Computed values

TlCrS2 in R3m, #160 (start: HSE06) was studied in G0W0@HSE06, where its G0W0 quasiparticle band gap with an HSE06 starting point equals 0.79 eV, its G0W0/HSE06 lowest spin-allowed direct bandgap equals 2.19 eV, its CBM spin splitting ΔE_CBM (G₀W₀/HSE06) equals 0.24 eV and its exchange splitting of the valence band maximum from G0W0 on top of HSE06 equals 0.15 eV.

CaMn2Sb2 in P-3m1, #164 (start: HSE06) was studied in G0W0@HSE06, where its G0W0 quasiparticle band gap with an HSE06 starting point equals 1.21 eV, its G0W0/HSE06 lowest spin-allowed direct bandgap equals 2.24 eV, its CBM spin splitting ΔE_CBM (G₀W₀/HSE06) equals 0.00 eV and its exchange splitting of the valence band maximum from G0W0 on top of HSE06 equals 0.00 eV.